GGA-PBEsol predicts that a neutral Sb monovacancy (V_{Sb}) (5-fold site) in Ti2ZnSb3 (space group No. 115) (supercell size: 24 atoms, reference: pure elements) has a formation energy of 2.84 eV. HSE06 hybrid DFT predicts that La2NiCuO6(11-20) (space group No. 148) (10.9 Å slab) has an electronic density of states near the Fermi level (within about 0.2 eV) of 0.181 states/eV per atom.